Calculated properties

Crystal & Symmetry & System & Theory & Calculated energy band gap [eV] \\
\hline
(110) MgScNi surface & P4/mmm & 9.0 Å film & HSE & 0.00 \\
Ir4CuGa3 & I4/mmm & (100) surface, 4.2 Å film & HISS & 0.00 \\
LiYPtGe & F$\bar{4}$3m & - & GGA-PBEsol & 0.69 \\
BiTe$_2$ & C2/m & sheet, 2 layers & HSE06+D3(BJ) & 1.09 \\
(010) Pb$_3$SnSe$_2$Te$_2$ surface & Cm & 11.0 Å film & GGA-PBEsol & 0.37 \\
TaNi2Al2Ge & I4/mmm & - & HSEsol & 0.00 \\
(11$\bar{2}$0) Sc$_4$SnC$_2$Se surface & P$\bar{6}$m2 & 5.1 Å film & HSE & 0.57 \\
(010) Ca$_2$AgCu$_2$ surface & C2/c & 5.6 Å film & HSEsol & 0.00 \\
(010) PbSnSSe surface & P2$_1$/m & 4.2 Å film & HSE12s & 1.94 \\
Ti$_2$CO & - & (110) film, about 8 Å thick, with V for the outermost Ti & HISS & 0.00 \\
(111) Hf$_2$Rh$_6$C surface & Fm$\bar{3}$m & 18.3 Å film & HSE & 0.00 \\
Zr2Ni4GaSb & P-3m1 & (10-10) surface, 3.6 Å film & HSE03+SOC & 0.00 \\
(010) Sr$_2$PdGe$_2$ surface & C2/m & 8.8 Å film & HSE & 0.00 \\
(101) TaMoN surface & P4/nmm & 5.7 Å film & HSE & 0.00 \\
(111) Hf$_2$Co$_6$B surface & Fm$\bar{3}$m & 12.9 Å film & PBEsol+DMFT & 0.00 \\
(11$\bar{2}$0) Zr$_4$SnC$_2$Se surface & P$\bar{6}$m2 & 5.1 Å film & r²SCAN & 0.00 \\